Co6FeGe [P-6m2, No. 187], Co-site Ga (site 1 of 2), 1 out of 18 / MACE-MPA-0 (machine-learned potential) / substitutional energy: -0.26 eV
Ca4GeP [P4/mmm, No. 123], Ca-site Sc, 1 out of 16 / DFT (r2SCAN) / substitutional energy: 0.60 eV
ordered In0.25Ga0.25Al0.5Sb [I-4, No. 82], In-site Pb, 1 out of 5 / r2SCAN+rVV10 (remark: doubtful) / substitutional energy: 1.23 eV
Cu2Ba3Cs2Sb2S10 [P-1, No. 2], S-site Br (site 1 of 5), 1 out of 20 / DFT (r2SCAN) / substitutional energy: 0.15 eV
InSc4YN6 [P3m1, No. 156], Sc-site Zr (site 3 of 4), 1 out of 12 / DFT-LDA (remark: doubtful: it includes the strain energy of another functional's geometry) / substitutional energy: -0.44 eV
Mn3CuMgO8 [C2/m, No. 12], Mn-site Sb (site 1 of 2), 1 out of 6 / DFT (r2SCAN) (remark: doubtful: it includes the strain energy of another functional's geometry) / substitutional energy: 1.31 eV
A15 CoV3, vanadium-site Zn, 1 out of 24 / r2SCAN+SOC / substitutional energy: 0.82 eV
TiBa2OF6 [Cc, No. 9], F-site Cl (site 2 of 6), 1 out of 24 / hybrid DFT (HSE06) (remark: doubtful: it includes the strain energy of another functional's geometry) / substitutional energy: 2.80 eV
Ba2Cu4SnGe3 [C222], Bi substituting for Ge (4-fold site), 1 in 9 / r2SCAN+SOC (remark: doubtful: it includes the strain energy of another functional's geometry) / substitutional energy: 0.03 eV
RhNb [P4/mmm, No. 123], Rh-site Ag, 1 out of 16 / PET-OMat-S (machine-learned potential) / substitutional energy: 1.39 eV
A15 PtV3 [Pm-3n, No. 223], vanadium-site Mo, 1 out of 24 / DFT (PBEsol) / substitutional energy: 0.50 eV
Pt3Si [C2/m, No. 12], Pt-site Au (site 1 of 3), 1 out of 24 / DFT-LDA (remark: doubtful: it includes the strain energy of another functional's geometry) / substitutional energy: 0.95 eV
SnTi3 [Pm-3m, No. 221], Sn-site Al, 1 out of 8 / hybrid DFT (HSE06) / substitutional energy: 0.26 eV
RhIn5 [Pmma], Pb substituting for In (site 2 of 4), 1 in 20 / r2SCAN+SOC (remark: doubtful: it includes the strain energy of another functional's geometry) / substitutional energy: 0.17 eV
Fe4MnTi [F-43m, No. 216], Ti-site Nb, 1 out of 4 / MS-PBEl (remark: doubtful: it includes the strain energy of another functional's geometry) / substitutional energy: 0.22 eV
RhTa2Ti8 [P-1, No. 2], Ti-site Nb (next to 1 Rh, 1 Ta and 9 Ti), 1 out of 24 / DFT (r2SCAN) / substitutional energy: 0.16 eV
Ru3HfSc2 [P-3m1, No. 164], Ru-site Cu (next to 1 Hf and 7 Sc), 1 out of 18 / r2SCAN+rVV10 / substitutional energy: 0.19 eV
Pt12FeHf3 [P4/mmm, No. 123], Hf-site Ta (site 1 of 2), 1 out of 6 / optPBE-vdW (remark: doubtful: it includes the strain energy of another functional's geometry) / substitutional energy: 1.78 eV
ordered Sr0.75Ca0.25Al2 [P3m1, No. 156], Sr-site Na (next to 12 Al and 4 Sr), 1 out of 9 / hybrid DFT (HSE06) (remark: doubtful: it includes the strain energy of another functional's geometry) / substitutional energy: 0.83 eV
WSi2C3 [P3m1, No. 156], C-site N (next to 4 Si), 1 out of 12 / DFT (r2SCAN) / substitutional energy: -1.39 eV
Nb5Se4 [I4/m, No. 87], Nb-site Ta (12-fold site), 1 out of 15 / PET-MAD-S 1.6 (machine-learned potential) / substitutional energy: 0.20 eV
SnAgAu2 [P4/mmm, No. 123], Ag-site Pt, 1 out of 8 / r2SCAN+SOC (remark: doubtful: it includes the strain energy of another functional's geometry) / substitutional energy: -0.11 eV
Sb2Se2Te [R3m, No. 160], Sb-site Pb (next to 6 Se), 1 out of 14 / r2SCAN+rVV10 / substitutional energy: -0.47 eV
ordered InP0.5As0.5 [Cm, No. 8], In-site Mg (site 1 of 8), 1 out of 16 / SevenNet-l3i5 (machine-learned potential) / substitutional energy: -0.63 eV